With r2SCAN shifted to the HSE06 gap, we obtain for GdCmV2O8 (space group I-4m2, #119) a direct optical absorption onset E_onset at 1 μm⁻¹ of 4.45 eV, a theoretical optical absorption onset relative to Eg of 0.33 eV, a direct optical absorption onset E_onset at 10 μm⁻¹ of 4.94 eV, a direct-transition absorption coefficient α(589 nm) of 0.00 per μm and an ideal solar conversion efficiency of a 0.5 micron thick PV cell without phonon-assisted absorption of 0.0 %. Calculations on C9H9BN6O3 (space group P63/m) with r2SCAN+rVV10 shifted to the HSE06 gap yield a direct optical absorption onset E_onset at 1 μm⁻¹ of 4.61 eV, a theoretical optical absorption onset relative to Eg of 0.12 eV, a direct optical absorption onset E_onset at 10 μm⁻¹ of 4.68 eV, a direct-transition absorption coefficient α(589 nm) of 0.00 per μm and an ideal solar conversion efficiency of a 0.5 micron thick PV cell without phonon-assisted absorption of 0.0 %.